amorphous In-Ga-Zn oxide (In:Ga:Zn = 3:1:2), Zn atom (bonded to 4 O; 3.67 Å from the defect) at interstitial H (charge +1; as a hydroxyl; nearest metals Zn at 2.2 Å, Ga at 2.5 Å, Ga at 2.8 Å, Zn at 2.8 Å and In at 3.0 Å)
functional: r2SCAN
remark: such values missed their lab check; a learned potential made the glass; the sign means little, as η is near 1
nuclear quadrupole coupling constant C_Q of ⁶⁷Zn: 21.1 MHz
electric field gradient asymmetry parameter: 0.94

amorphous InGaZnO_x (In/Ga/Zn molar ratio 4/1/1), Zn atom (bonded to 5 O; 3.63 Å from the defect) at an O vacancy holding one H (charge -1; as H on metal; the missing O was bonded to 3 In and 1 Zn; nearest metals Ga at 1.7 Å, In at 1.7 Å, In at 2.5 Å, In at 2.9 Å and Zn at 3.2 Å)
functional: LAK on r2SCAN geometries
remark: such values missed their lab check; a learned potential made the glass; metals trap two of the electrons, and in HSE06 such forms are almost never as stable as charge +1; the sign means little, as η is near 1
nuclear quadrupole coupling constant C_Q of ⁶⁷Zn: -17.1 MHz

a-InGaZnO4 at a low density of 5.53 g/cm³, Zn atom (bonded to 4 O at 1.88 to 2.06 Å), melt-quench model no. 4, without defects
functional: r2SCAN
remark: such values missed their lab check; a learned potential made the glass
nuclear quadrupole coupling constant C_Q of ⁶⁷Zn: -26.4 MHz
electric field gradient asymmetry parameter: 0.65

amorphous Ga-Zn mixed oxide with a molar Ga-to-Zn ratio of 1:2, Zn atom (bonded to 4 O; 3.20 Å from the defect) at an O vacancy holding one H (charge +1; as H on metal; the missing O was bonded to 4 Zn; nearest metals Zn at 1.8 Å, Zn at 2.0 Å, Zn at 2.5 Å, Zn at 3.0 Å and Ga at 3.0 Å)
functional: LAK on r2SCAN geometries
remark: such values missed their lab check; a learned potential made the glass
nuclear quadrupole coupling constant C_Q of ⁶⁷Zn: 25.6 MHz

amorphous InGaZnO_x (In/Ga/Zn molar ratio 1/2/1), Zn atom (bonded to 4 O at 1.95 to 2.01 Å), melt-quench model no. 4, without defects
functional: LAK on r2SCAN geometries
remark: such values missed their lab check; a learned potential made the glass
nuclear quadrupole coupling constant C_Q of ⁶⁷Zn: -17.1 MHz

amorphous InGaZnO_x (In/Ga/Zn molar ratio 1/3/6), Zn atom (with a share of the trapped electrons; neighbours O at 1.95, 2.02 and 2.27 Å; nearest metal In at 2.60 Å; 3.53 Å from the defect) at interstitial H (charge -1; as a hydroxyl; nearest metals Zn at 2.4 Å, Zn at 2.5 Å, Zn at 2.6 Å, Ga at 2.6 Å and Zn at 3.0 Å)
functional: LAK on r2SCAN geometries
remark: such values missed their lab check; a learned potential made the glass; metals trap two of the electrons, and in HSE06 such forms are almost never as stable as charge +1; includes a lasting rearrangement of the glass; the sign means little, as η is near 1
nuclear quadrupole coupling constant C_Q of ⁶⁷Zn: -25.0 MHz
electric field gradient asymmetry parameter: 0.95

amorphous In-Zn oxide (In:Zn = 1:5), Zn atom (bonded to 5 O; 3.57 Å from the defect) at an O vacancy (charge +2; the missing O was bonded to 3 In and 2 Zn; nearest metals In at 2.5 Å, In at 2.5 Å, Zn at 2.5 Å, In at 2.6 Å and Zn at 2.7 Å)
functional: LAK on r2SCAN geometries
remark: such values missed their lab check; a learned potential made the glass; the sign means little, as η is near 1
nuclear quadrupole coupling constant C_Q of ⁶⁷Zn: -16.9 MHz

amorphous InGaZnO_x (In/Ga/Zn molar ratio 5/1/6), Zn atom (bonded to 4 O at 1.95 to 2.00 Å) (the higher in coupling of 2 such), melt-quench model no. 1, without defects
functional: r2SCAN with semicore states
remark: such values missed their lab check; a learned potential made the glass
nuclear quadrupole coupling constant C_Q of ⁶⁷Zn: 13.5 MHz

amorphous InGaZnO_x (In/Ga/Zn molar ratio 1/1/4), Zn atom (bonded to 4 O at 1.89 to 2.13 Å), melt-quench model no. 1, without defects
functional: HSE06 on r2SCAN geometries
remark: such values missed their lab check; a learned potential made the glass; the sign means little, as η is near 1
nuclear quadrupole coupling constant C_Q of ⁶⁷Zn: -24.8 MHz

amorphous In-Ga-Zn oxide (In:Ga:Zn = 1:3:2), Zn atom (neighbours O at 2.02, 2.08, 2.19 and 2.40 Å; H at 1.58 Å; nearest metal Zn at 2.81 Å; 1.58 Å from the defect) at interstitial H (charge -1; as H on metal; nearest metals Zn at 1.6 Å, Ga at 2.2 Å, Zn at 2.7 Å, Ga at 2.9 Å and In at 3.0 Å)
functional: r2SCAN
remark: such values missed their lab check; a learned potential made the glass; usually not the lowest form at this charge
nuclear quadrupole coupling constant C_Q of ⁶⁷Zn: -34.7 MHz
electric field gradient asymmetry parameter: 0.82

amorphous InGaZnO_x (In/Ga/Zn molar ratio 2/1/2), Zn atom (bonded to 4 O; 3.73 Å from the defect) at interstitial H (charge -1; as a hydroxyl; nearest metals Zn at 2.5 Å, In at 2.7 Å, Ga at 2.7 Å, Ga at 2.9 Å and Ga at 3.0 Å)
functional: LAK on r2SCAN geometries
remark: such values missed their lab check; a learned potential made the glass; it may ionize in a larger cell; metals trap two of the electrons, and in HSE06 such forms are almost never as stable as charge +1; includes a lasting rearrangement of the glass; the sign means little, as η is near 1
nuclear quadrupole coupling constant C_Q of ⁶⁷Zn: 18.6 MHz

amorphous Ga-Zn mixed oxide with a molar Ga-to-Zn ratio of 5:1, Zn atom (bonded to 4 O; 3.23 Å from the defect) at an O vacancy holding one H (charge +1; as H on metal; the missing O was bonded to 3 Ga; nearest metals Ga at 1.8 Å, Ga at 2.0 Å, Ga at 2.0 Å, Zn at 3.2 Å and Ga at 3.4 Å)
functional: r2SCAN
remark: such values missed their lab check; a learned potential made the glass; includes a lasting rearrangement of the glass
nuclear quadrupole coupling constant C_Q of ⁶⁷Zn: 18.3 MHz
electric field gradient asymmetry parameter: 0.85